First-principles data

polar orthorhombic (Pca21) HfO2 with Al on 12.5% of the cation sites and W on 6.25% of the cation sites, stress-free, one quasi-random Hf26Al4W2O64 cell, uniform polarization reversal through the tetragonal structure
functional: PBEsol
remark: the same calculation in r2SCAN+rVV10 missed its lab check; probably an upper bound; the tetragonal structure is distorted; real films switch at far lower fields
intrinsic coercive field for forward switching, from the steepest slope of the energy path: 14.5 MV/cm
homogeneous-switching coercive field from the path's steepest slope, backward: 22.2 MV/cm

a-SiO2 with OH coverage of 4.1 nm⁻², C atom (in CH4Si; bonded to 3 H and Si) of the adsorbed product of the step O-H* + O-SiH2Me* → (O)2SiHMe* + H2 (earlier: SiH3Me binds at O-H and loses H as H2), surface coverage 0.69 nm⁻²
functional: PBEsol ΔSCF on r²SCAN+rVV10 geometries
remark: not checked against measurements; one small patch, and a learned potential made the glass; the surface is metastable, as it has a lower form; the product may have lower forms
core-level C 1s binding-energy shift (relative to C bonded to 3 H and Si in gaseous SiH3Me): -0.15 eV

a-InGaZnO4 surface at a coverage of 6.9 OH/nm², band of the rock of CH3 bonded to C (the 2nd highest in wavenumber of 3 such; one mode per cell) at the reacting site after the step O-AlMe(OiPr)* + H2O → O-Al(OH)(OiPr)* + CH4 (earlier: AlMe2(OiPr) monomer binds at O-H and loses Me as CH4), slab model with a cell area of 1.2 nm²
functional: r²SCAN+rVV10
remark: such values missed their lab check in r2SCAN+rVV10; one small patch, and a learned potential made the glass; the product may have lower forms
band position (harmonic approximation): 1129 1/cm

amorphous GeSe network, one H2O molecule, at rest in the lowest-energy site of one cell, centered 1.11 Å from the nearest atom of the pristine glass, shortest contact O–Ge 2.00 Å
functional: r²SCAN+rVV10
remark: a learned potential made the glass
harmonic vibrational frequency of the guest's 7th highest mode with the glass atoms frozen: 330 1/cm
harmonic vibrational frequency of the guest's 8th highest mode with the glass atoms frozen: 210 1/cm
harmonic vibrational frequency of the guest's 9th highest mode with the glass atoms frozen: 180 1/cm

amorphous oxide with a metal composition of In:Ga:Zn = 2:1:2, 10 non-hydroxyl O atoms (those within 4 Å of the defect) at interstitial H (charge +1; as a hydroxyl; nearest metals Zn at 2.5 Å, Zn at 2.5 Å, Ga at 2.5 Å, In at 2.7 Å and In at 3.2 Å)
functional: r2SCAN
remark: not checked against measurements; a learned potential made the glass; without the cell's charged background, about 0.2 eV higher per unit of positive charge
mean O 1s ΔBE (initial state, same atoms, defective minus defect-free): 0.12 eV

sphalerite-type AlN with Be and Zr occupying 8.33% and 8.33% of the cation sublattice, respectively, zero pressure, one Al40Be4Zr4N48 SQS
functional: r²SCAN+rVV10
mean atomic charge of Al from Bader analysis: 2.49 e
mean atomic charge of Zr from Bader analysis: 2.26 e
mean atomic charge of Be from Bader analysis: 1.73 e
mean atomic charge of N from Bader analysis: -2.41 e

(001) face of monoclinic HfO2, reconstructed while bare and then modified by replacing O with 2 F at 2.8 per nm², recoil ejection of HfF from the surface, one trajectory at a recoil energy of 21.16 eV, collective outward-normal kick to HfF including bridging ligands, 4 Hf-O, 1 Hf-F and 1 F-Hf surface bonds, Hf 1.21 Å below the highest atom, 1.06 nm² cell, 0 K, departing species defined as the kicked atoms and any ligands hanging on them, excluding any that split off
functional: r²SCAN molecular dynamics
out-of-plane kinetic energy of the departing fragment at 115.41 fs: 4.26 eV
out-of-plane kinetic energy of the departing fragment at 140.88 fs: 2.54 eV
out-of-plane kinetic energy of the departing fragment at 175.97 fs: 2.22 eV
out-of-plane kinetic energy of the departing fragment at 207.69 fs: 2.28 eV
out-of-plane kinetic energy of the departing fragment at 242.48 fs: 2.29 eV

reaction Cu(iPr-amd)* → Cu* + iPr-amd* on Al-terminated θ-CuAl2(001) precovered with 2.7 CH3CH(CH2)CH3 per nm², 1.83 nm² cell, iPr-amd: N,N'-diisopropylacetamidinate
functional: harmonic transition-state theory on RPBE//rev-vdW-DF2
remark: the surface itself rearranges; the layer rearranges into a lower form than its reference; counts from the reactant's rearranged layer; the search may have missed a lower arrangement of the layer; may be too fast, as any rise to the separated fragments isn't counted
log10(k_1/s⁻¹), forward step, T = 200 °C: 1.8
log10(k_1/s⁻¹), forward step, T = 300 °C: 3.6
log10(k_1/s⁻¹), forward step, T = 400 °C: 4.9

amorphous Ga-Zn oxide (Ga:Zn = 5:1), Ga atom (bonded to 4 O; 3.74 Å from the defect) at interstitial H (charge -1; as a hydroxyl; nearest metals Ga at 2.4 Å, Zn at 2.5 Å, Zn at 2.5 Å, Ga at 2.6 Å and Ga at 2.7 Å)
functional: r2SCAN
remark: not checked against measurements; a learned potential made the glass; metals trap two of the electrons; includes a lasting rearrangement of the glass; without the cell's charged background, about 0.2 eV higher per unit of positive charge; with the core hole its sign may differ
Ga 1s binding energy shift without final-state effects, relative to the Ga average in the defect-free film: 0.19 eV
initial-state Ga 1s core-level binding energy shift relative to the same atom in the defect-free structure: -0.06 eV

amorphous Si3N4 terminated with 4.3 F and 4.3 NH per nm², surface Si atom (bonded to 3 N, and to C of the adsorbate; 2.2 Å below the adsorbate-free surface's top heavy atom) beside reacted CO (inserted into a surface Si-N bond), surface coverage 0.86 nm⁻²
functional: r²SCAN on r²SCAN+rVV10 geometries
remark: one small patch, and a learned potential made the glass; the surface is metastable, as it has a lower form; other products may be lower
net Bader charge of the silicon atom in the ground state: 3.00 e
Bader charge on core-ionised Si, counting the hole's positive charge: 2.67 e

Al2Sc (Fd-3m), free-standing 1.96 nm thick (111) film, 17 atomic layers, both faces Al-terminated and cut 1.64 Å above the next Sc layer, 300 K, current along [10-1]
functional: RPBE on rescaled r²SCAN geometries
remark: not checked against measurements
ballistic-limit G/W (chemical potential shift Δμ = -0.2 eV): 13.6 G₀/nm
ballistic-limit G/W (chemical potential shift Δμ = -0.1 eV): 12.3 G₀/nm
ballistic-limit G/W (chemical potential shift Δμ = +0.1 eV): 9.23 G₀/nm
ballistic-limit G/W (chemical potential shift Δμ = +0.2 eV): 8.67 G₀/nm

Ta(110) with its terrace covered by 4.9 Cl per nm², etch step *TaO + *Cl → TaOCl(g) (the Ta is an adatom, and takes Cl from the terrace), in-plane supercell area: 1.23 nm2
functional: r²SCAN+rVV10
remark: not checked against measurements; other bonds change too; the open-shell product is less sure
reaction energy including product desorption: 5.75 eV
desorption energy of the volatile product: 5.72 eV
desorption energy of the gas-phase product from its most stable adsorbed configuration found: 5.91 eV

m-zirconia, calcium–tantalum defect pair (CaZr–TaZr), charge 0, spin 1/2, about C1 symmetry, nucleus: O with 3 Zr at 2.06 to 2.23 Å, 2.61 Å from the atom with the most spin
functional: HSE06
remark: this charge is never the stable one
atomic p spin population ρ_p (PAW sphere): 0.064 electrons

hydroxylated α-Al2O3(0001), with 5.1 terminal OH and 5.1 bridging OH per nm², reaction O-H* + WF6 → O-WF5* + HF (first ligand exchange), computational cell spanning 1.37 nm^2
functional: rev-vdW-DF2//r²SCAN+rVV10
remark: not checked against measurements
E(pre-reaction complex) − E(surface) − E(gas-phase reactant): -0.80 eV
final-state energy with the by-product desorbed, referenced to the isolated reactants: -0.53 eV
ΔE (separated reactants → adsorbed products, before desorption): -1.48 eV
E_des of the gas-phase product: 0.94 eV

Al(CH3)2Cl* → Al(CH3)2* + Cl* on Al/Ni-terminated NiAl(110) with 3.0 (EtCp) per nm² already adsorbed, periodic surface cell of 1.64 square nanometres
functional: harmonic transition-state theory on optB88-vdW//rev-vdW-DF2
remark: the same calculation in rev-vdW-DF2 missed its lab check on clean surfaces' barriers; getting through the layer probably has a higher barrier; may be too fast, as any rise to the separated fragments isn't counted
log₁₀ of the reaction probability per gas-surface collision at 300 °C, without blocking by the layer: -8.3

amorphous oxide with a metal composition of In:Ga:Zn = 1:4:1, Zn atom (bonded to 4 O and 1 H; to 5 O without the defect; 1.79 Å from the defect) at an O vacancy holding one H (charge +1; as H on metal; the missing O was bonded to 1 In, 1 Ga and 2 Zn; nearest metals Zn at 1.9 Å, Zn at 1.9 Å, In at 2.2 Å, Ga at 2.5 Å and Ga at 3.6 Å)
functional: r2SCAN
remark: such values missed their lab check; a learned potential made the glass
C_Q(⁶⁷Zn): -19.4 MHz
EFG asymmetry parameter η: 0.69